First-principles data

Calculations on the recoil ejection of HfCl2 from the surface of reconstruction of clean monoclinic HfO2(001) in which 2 Cl were then put in place of O at 2.8 per nm² (outward-normal kick to the whole HfCl2 group incl. shared ligands, 3 Hf-O and 2 Cl-Hf bonds to the surface, Hf 2.27 Å below the highest atom, 1.06 nm² cell, 0 K, one trajectory, 11.56 eV recoil, departing fragment = kicked atoms plus ligands that stayed on them, minus any that broke away) with r2SCAN molecular dynamics (remark: may be off, as the trajectory didn't conserve energy well) yield a kinetic energy of the leaving fragment in the normal direction, t = 245.04 fs of 0.67 eV and a kinetic energy of the leaving fragment in the normal direction, t = 317.03 fs of 0.54 eV.

Calculations on a CuYP2Se6 monolayer isostructural with monolayer CuInP2S6 (in a form with the mobile ion in the middle plane, moved towards the other metal, on the polar form's lattice) with r²SCAN (remark: not checked against measurements) yield a ΔE relative to the polar state of 20.55 meV per 10-atom cell.

Calculations on the band of the Mo-O stretch of O bonded to Ga and Mo (mixed with the Ga-O stretch of O bonded to Ga and Mo; one mode per cell) at the reacting site after the step O-H* + MoO2Cl2 → O-MoO2Cl* + HCl on GaAs(110) passivated with one OH group on every outermost Ga and one H atom on every outermost As (1.4 nm² supercell) with PBEsol (remark: not checked against measurements; the product may have lower forms) yield an absolute IR intensity A per cell (E-field perpendicular to the surface) of 22 km/mol.

Calculations on cerium-site bismuth in cubic CeO2 with DD-RSH-CAM (remark: this method missed its lab check) yield a highest thermodynamically stable charge state of 1 e and a lowest stable charge state q of -1 e.

Calculations on a free-standing (100) slab, 0.75 nm thick, of AlOs (Pm-3m, no. 221) (5 atomic planes, top and bottom surfaces terminated by aluminum) with r²SCAN yield a DOS at E_F of 0.247 states/(eV atom).

With r2SCAN on HSE06 geometries, we obtain for a defect pair of a substitutional beryllium impurity and a substitutional boron impurity in cubic diamond (C) (charge 0, spin 1/2, about Cs symmetry, nucleus: C with 3 C at 1.49 to 1.54 Å and 1 Be at 1.60 Å, 2.76 Å from the atom with the most spin, mean of 2 alike) (remark: probably depends on the cell's size) a local spin population from Voronoi analysis of 0.046 electrons.

Calculations on the reaction Cu* + 2 HCl(g) + 2 PMe3(g) → Cu vacancy holding 2 H + CuCl2(PMe3)2(g) at a top Cu atom (originally bonded to 3 O) on bare CuO(111) surface (surface unit cell of 1.39 nm²) with HSE06-D3(BJ)//r2SCAN+rVV10 (remark: not checked against measurements; another spin state is close in energy; r2SCAN+rVV10 distorts this crystal's cell) yield a total reaction energy per atom removed of -3.28 eV.

With r²SCAN, we obtain for a Zn atom (bonded to 4 O; 2.03 Å from the defect) at an O vacancy (charge +2; the missing O was bonded to 2 In and 2 Zn; nearest metals Zn at 2.0 Å, In at 2.2 Å, Zn at 2.3 Å, In at 2.4 Å and In at 3.6 Å) in a-In-Zn-O (cation ratio In:Zn = 2:1) (remark: not checked against measurements; a learned potential made the glass; includes a lasting rearrangement of the glass; without the cell's charged background, about 0.2 eV higher per unit of positive charge; with the core hole its sign may differ) a Zn 1s binding energy shift in the initial-state approximation, relative to the Zn mean in the pristine film of 0.28 eV and a change in the atom's initial-state Zn 1s binding energy on introducing the defect of 0.13 eV.